Compound & Space group & Case & Theory & Remark & Result \\
\hline
PtAl$_{2}$ & Fm$\bar{3}$m, no. 225 & potassium diffusion by exchange with a vacancy, on Al's site, paired with a vacancy of Al, rich limits set by the pure elements or spontaneous vacancies, ignoring other compounds & r2SCAN & this method missed its lab check; diffusion in real samples may be far faster & activation energy of diffusion with equilibrium vacancies, Pt-rich 1.15 eV; activation energy of diffusion with equilibrium vacancies, Al-rich 2.60 eV \\
V$_{2}$N & P$\bar{3}$1m, no. 162 & potassium diffusion by exchange with a vacancy, on V's site, paired with a vacancy of V, rich limits set by the pure elements or spontaneous vacancies, ignoring other compounds & r2SCAN & this method missed its lab check; diffusion in real samples may be far faster & activation energy of diffusion with equilibrium vacancies, V-rich 4.44 eV; activation energy of diffusion with equilibrium vacancies, N-rich 2.80 eV \\